According to SevenNet-l3i5 (machine-learned potential), Rh$_3$Sn (I4/mmm, tetragonal) has an E$_{form}$ of -0.3 eV per atom.
At the r2SCAN level, a neutral Ca vacancy defect (Vac$_{\mathrm{Ca}}$) in CaB$_2$S$_4$ (Cc, monoclinic) (42 atoms per supercell) (remark: doubtful: two programs disagree under PBEsol) shows a net spin magnetisation per cell of 2 Bohr magnetons.
At the r2SCAN level, Mn$_4$RuCo$_3$ (Pmmm, orthorhombic) shows a cell length a of 2.872 angstrom, a unit cell dimension b of 4.098 angstrom and a unit-cell edge length c of 8.168 angstrom.
At the MACE-MPA-0 (machine-learned potential) level, the (100) surface of HfNb3CN2 (Imm2) (11.0 Å film) shows a γ$_{surf}$ of 1.6 J/m2.